crystal & symmetry & case & theory & volume [Å³/atom] \\
\hline
Mg5SSe4 & I4/mmm & -1.5% biaxial strain in the (001) plane & GGA-PBEsol & 19 \\
NiCuBa$_{2}$Ge$_{6}$ & Amm2 & - & r²SCAN & 21 \\
Li$_{2}$AuHf & F-43m & - & r²SCAN & 17 \\
Ge$_{5}$C$_{3}$ & Cm & - & HSE & 14 \\